Computed values

[HSE06] tetragonal AgCu2AsSe4 [I-42m] (remark: doubtful: it includes the strain energy of another functional's geometry): formation energy = -0.2 eV/atom
[PBEsol+D3(BJ)] Bi2Te2SeS [P-1] (remark: doubtful: it includes the strain energy of another functional's geometry): formation energy = -0.2 eV/atom